- K2NaSb (F-43m): PET-OMat-S (machine-learned potential) VRH shear modulus G 6.00 GPa, polycrystalline Young's modulus (Hill) 15.92 GPa, elastic constant C11 21.30 GPa, elastic constant C12 12.37 GPa, elastic constant C44 7.32 GPa, Poisson's ratio (Voigt–Reuss–Hill average) 0.327
- AlIn₃AsSb₃ (Cm): DFT (PBEsol) VRH shear modulus G 23.74 GPa, polycrystalline Young's modulus (Hill) 61.16 GPa, max. Γ phonon freq. (computed cell) 318.1 1/cm, alloy formation enthalpy from the I-42m parent compounds In₄AsSb₃ and Al₄AsSb₃ 2.320 meV/atom, Poisson's ratio (Voigt–Reuss–Hill average) 0.288, empirical-model Hv 3.585 GPa
- CsSrCO3F (P-6m2): SevenNet-0 (machine-learned potential) VRH shear modulus G 19.77 GPa, polycrystalline Young's modulus (Hill) 51.27 GPa, elastic constant C11 71.56 GPa, elastic constant C12 27.94 GPa, elastic constant C13 25.07 GPa, elastic constant C33 78.25 GPa
- KLaO₂ (P6₃/mmc): DFT (PBEsol) VRH shear modulus G 33.23 GPa, polycrystalline Young's modulus (Hill) 86.17 GPa, elastic constant C11 164.2 GPa, elastic constant C12 60.60 GPa, elastic constant C13 28.29 GPa
- LaScPt₂ (Amm2): PET-MAD-S 1.6 (machine-learned potential) VRH shear modulus G 26.27 GPa, polycrystalline Young's modulus (Hill) 72.23 GPa, Poisson's ratio (Voigt–Reuss–Hill average) 0.375, polycrystalline longitudinal sound velocity 3.470 km s⁻¹, shear sound speed (polycrystalline) 1.554 km s⁻¹, elastic Debye temperature θ_D 186.5 K
- SrAl₂Te₄ (I422): PET-OMAD-S (machine-learned potential) VRH shear modulus G 17.13 GPa, polycrystalline Young's modulus (Hill) 42.21 GPa, elastic constant C11 38.27 GPa, elastic constant C12 18.40 GPa, elastic constant C13 14.66 GPa, elastic constant C33 69.72 GPa
- BaMg₂P₂ (Fddd): r2SCAN meta-GGA VRH shear modulus G 22.50 GPa, polycrystalline Young's modulus (Hill) 59.24 GPa, Poisson's ratio (Voigt–Reuss–Hill average) 0.317, polycrystalline longitudinal sound velocity 5.077 km s⁻¹, shear sound speed (polycrystalline) 2.631 km s⁻¹
- BaScAl (I4/mmm): PET-OMAD-S (machine-learned potential) VRH shear modulus G 16.19 GPa, polycrystalline Young's modulus (Hill) 41.28 GPa, elastic constant C11 65.72 GPa, elastic constant C12 7.75 GPa, elastic constant C13 19.99 GPa, elastic constant C33 48.36 GPa
- Ag₂CrInO₄ (C2/m): r2SCAN meta-GGA (remark: not the ground state) VRH shear modulus G 37.73 GPa, polycrystalline Young's modulus (Hill) 104.0 GPa, max. Γ phonon freq. (computed cell) 661.3 1/cm, highest spin moment of any atom 2.628 μ_B, Poisson's ratio (Voigt–Reuss–Hill average) 0.378, polycrystalline longitudinal sound velocity 5.255 km s⁻¹
- Au₅GeSb (P4/mmm): MACE-MPA-0 (machine-learned potential) VRH shear modulus G 8.11 GPa, polycrystalline Young's modulus (Hill) 23.64 GPa, elastic constant C11 109.5 GPa, elastic constant C12 80.78 GPa, elastic constant C13 91.32 GPa, elastic constant C33 114.8 GPa
- LiBa₂NbO₆ (Fm-3m): DFT (PBEsol) VRH shear modulus G 30.39 GPa, polycrystalline Young's modulus (Hill) 81.58 GPa, elastic constant C11 119.3 GPa, elastic constant C12 69.77 GPa, elastic constant C44 34.86 GPa, Poisson's ratio (Voigt–Reuss–Hill average) 0.342
- Al2Ga2P2AsSb (Pmm2): PET-MAD-S 1.6+D3(BJ) (machine-learned potential) VRH shear modulus G 39.97 GPa, polycrystalline Young's modulus (Hill) 100.6 GPa, max. Γ phonon freq. (computed cell) 415.9 1/cm, alloy formation enthalpy from the Pmm2 parent compounds Ga₄P₂AsSb and Al₄P₂AsSb 0.813 meV/atom, Poisson's ratio (Voigt–Reuss–Hill average) 0.259, empirical-model Hv 6.035 GPa
- CdZn₂SeTe₂ (I-4m2): PET-OMAD-S (machine-learned potential) VRH shear modulus G 20.78 GPa, polycrystalline Young's modulus (Hill) 54.61 GPa, elastic constant C11 80.75 GPa, elastic constant C12 24.59 GPa, elastic constant C13 40.43 GPa, elastic constant C33 67.50 GPa
- MgY₂GeO₆ (R-3): DFT (PBEsol) VRH shear modulus G 63.09 GPa, polycrystalline Young's modulus (Hill) 164.2 GPa, elastic constant C11 280.1 GPa, elastic constant C12 123.3 GPa, elastic constant C13 52.00 GPa
- Ra₄S₃O (C2/m): DFT (PBEsol) VRH shear modulus G 17.02 GPa, polycrystalline Young's modulus (Hill) 45.13 GPa, max. Γ phonon freq. (computed cell) 265.7 1/cm, alloy formation enthalpy from the P63/mmc parent compounds RaO and RaS 80.18 meV/atom, Poisson's ratio (Voigt–Reuss–Hill average) 0.326, polycrystalline longitudinal sound velocity 3.096 km s⁻¹
- Mg₂InSbO₆ (R3): PET-OMat-S (machine-learned potential) VRH shear modulus G 75.51 GPa, polycrystalline Young's modulus (Hill) 193.2 GPa, elastic constant C11 260.1 GPa, elastic constant C12 106.2 GPa, elastic constant C13 88.66 GPa, elastic constant C33 231.8 GPa
- KRb₄CuO₂Se (P4/mmm): DFT (PBEsol) VRH shear modulus G 10.17 GPa, polycrystalline Young's modulus (Hill) 26.74 GPa, elastic constant C11 44.42 GPa, elastic constant C12 7.98 GPa, elastic constant C13 14.60 GPa
- TiAuGa (F-43m): DFT (PBEsol) VRH shear modulus G 50.08 GPa, polycrystalline Young's modulus (Hill) 133.5 GPa, elastic constant C11 173.1 GPa, elastic constant C12 112.9 GPa, elastic constant C44 70.46 GPa
- Ag₈CuNi (Cmmm): MACE-MPA-0 (machine-learned potential) VRH shear modulus G 29.21 GPa, polycrystalline Young's modulus (Hill) 79.11 GPa, max. Γ phonon freq. (computed cell) 174.6 1/cm, alloy formation enthalpy from the I4/mmm parent compounds Ag₄Cu and Ag₄Ni -2.078 meV/atom, Poisson's ratio (Voigt–Reuss–Hill average) 0.354, polycrystalline longitudinal sound velocity 3.635 km s⁻¹
- V₂Ag₃ (I4/mmm): MACE-MPA-0 (machine-learned potential) VRH shear modulus G 27.73 GPa, polycrystalline Young's modulus (Hill) 76.56 GPa, elastic constant C11 198.2 GPa, elastic constant C12 45.07 GPa, elastic constant C13 80.17 GPa, elastic constant C33 153.4 GPa
- Ta₃W₄Ti (Pmm2): PET-OMAD-S (machine-learned potential) VRH shear modulus G 86.20 GPa, polycrystalline Young's modulus (Hill) 229.6 GPa, Poisson's ratio (Voigt–Reuss–Hill average) 0.332, polycrystalline longitudinal sound velocity 4.549 km s⁻¹, shear sound speed (polycrystalline) 2.283 km s⁻¹, elastic Debye temperature θ_D 298.6 K
- AgZn₂ (P-3m1): PET-OMat-S (machine-learned potential) VRH shear modulus G 11.15 GPa, polycrystalline Young's modulus (Hill) 31.89 GPa, elastic constant C11 97.11 GPa, elastic constant C12 73.60 GPa, elastic constant C13 49.78 GPa, elastic constant C33 143.8 GPa
- Ba₂N₂Br (C2/c): PET-MAD-S 1.6 (machine-learned potential) VRH shear modulus G 19.86 GPa, polycrystalline Young's modulus (Hill) 50.50 GPa, Poisson's ratio (Voigt–Reuss–Hill average) 0.271, polycrystalline longitudinal sound velocity 3.549 km s⁻¹, shear sound speed (polycrystalline) 1.988 km s⁻¹, elastic Debye temperature θ_D 224.5 K
- LaAl₂C₂ (P-3m1): PET-MAD-S 1.6 (machine-learned potential) VRH shear modulus G 107.4 GPa, polycrystalline Young's modulus (Hill) 250.6 GPa, elastic constant C11 262.8 GPa, elastic constant C12 49.13 GPa, elastic constant C13 64.19 GPa, elastic constant C33 247.3 GPa